Simulation summary

PBEsol on HSE06 geometries predicts that the Mg–F complex (MgTi–FO) in rutile titania (charge 0, spin 1/2, about C1 symmetry, nucleus: O with 3 Ti at 1.93 to 2.06 Å, 2.69 Å from the atom with the most spin, mean of 2 alike) (remark: this charge is never the stable one) has an isotropic ¹⁷O hyperfine coupling a of -5.54 MHz, an axial ¹⁷O hyperfine coupling b (A∥ = a + 2b) of -7.98 MHz, a quadrupole coupling eQVzz/h of ¹⁷O of 1.03 MHz and a net spin on the atom (in its Voronoi cell) of 0.050 electrons.
r²SCAN molecular dynamics predicts that one impact of a neutral 35 eV Ar atom on Si0.5Ge0.5(100)-2×1 passivated with one chlorine atom per dimer atom (incidence angle 0° from the normal, aiming point displaced 0.1 Å from the centre of the widest gap between the outermost atoms, closest approach of the incident line 1.85 Å to Ge 1.2 Å down and 0.23 Å to Ge 2.5 Å down from the top, substrate temperature 0 K, depths taken below the uppermost host atom, with negative values above it) (remark: one trajectory, not a mean) has a distance from the projectile to its nearest atom (at 1 fs) of 3.72 Å, a distance from the projectile to its nearest atom (at 6 fs) of 3.29 Å, a distance from the projectile to its nearest atom (at 11 fs) of 2.94 Å, a distance from the projectile to its nearest atom (at 16 fs) of 2.71 Å, a distance from the projectile to its nearest atom (at 21.1 fs) of 2.64 Å and a distance from the projectile to its nearest atom (at 26.2 fs) of 2.74 Å.